Computed values

monoclinic Li₄TiCO₆ (space group C2, no. 5) / MS2 / hole conductivity effective mass (directional harmonic mean) 1.984 m_0
K4As3 (space group Cmcm) / PET-OMat-S (machine-learned potential) / enthalpy of formation -0.42 eV/atom
tetragonal ScBN₂ (space group P4/mmm, no. 123) / DFT-PBE (remark: doubtful) / N(E) within ~0.2 eV of E_F 0.173 states/eV per atom
monoclinic Ir₂PdNiSi₄ (space group Pm, no. 6) / DFT-PBEsol / N(E) within ~0.2 eV of E_F 0.267 states/eV per atom
monoclinic SnSiO₄ (space group P2, no. 3), -1.2% biaxial strain in the (100) plane / vdW-DF-cx / electron band mass 0.46 m_0
hexagonal CrWN₂ (space group P6₃/mmc, no. 194) / DFT-PBE (remark: doubtful) / atomic volume 9.4 Å3/atom
hcp Y (space group P63/mmc) / DFT-PBE / N(E) within ~0.2 eV of E_F 1.963 states/eV per atom / average v_F 2.821 10⁵ m/s
rhombohedral AlB₄As₅ (space group R3m, no. 160) / rev-vdW-DF2 / crystal density 4.746 g cm⁻³ / mean NN distance 2.112 Å / lattice parameter a 3.504 Å / unit cell dimension c 43.91 Å / Al-site bond distance averaged over the first neighbor shell 2.319 Å
BaHfNi4Al6 (space group P6/mmm) / DFT-r2SCAN (remark: doubtful: it includes the strain energy of another functional's geometry) / enthalpy of formation -0.36 eV/atom
orthorhombic Ga₇P₆As (space group Imm2, no. 44), +2% uniaxial strain along [100] / DFT-PBE / atomic volume 21.5 Å3/atom
TaNb2VO10 (space group Pm), -1% uniaxial strain along [010] / DFT-r2SCAN / hole conductivity effective mass (directional harmonic mean) 2.804 m_0 / strain energy 1.043 meV per atom / uniaxial stress σ (positive in tension) -2.308 GPa
tetragonal tungsten dioxide (WO₂) (space group P4₂/mnm, no. 136), on the lattice of GeO2 / DFT-PBEsol / mean NN distance 1.845 Å / average of the 6 shortest interatomic distances from the W site 1.903 Å
tetragonal Ag₂HgSiTe₄ (space group I4̄2m, no. 121) / PET-OMAD-S (machine-learned potential) / atomic volume 30.8 Å3/atom
hexagonal ruthenium monosilicide (RuSi) (space group P6₃/mmc, no. 194) / DFT-r2SCAN (remark: doubtful: it includes the strain energy of another functional's geometry) / relative total energy (P213 phase taken as zero) 245.9 meV per atom
wurtzite zinc oxide / PBE+D2 (remark: doubtful: it includes the strain energy of another functional's geometry) / enthalpy of formation -1.50 eV/atom; vs experiment: formation enthalpy -348 kJ/mol (zincite, 298 K)
W5S6Se4 (space group Cm), -1.6% biaxial strain in the (001) plane / r2SCAN+D3(BJ) (remark: doubtful) / electron band mass 0.54 m_0